cesium plutonyl chloride (C2/m), (001) surface plane, thickness t = 17.7 Å
functional: HSEsol
magnetization M: 0.22 μ_B/atom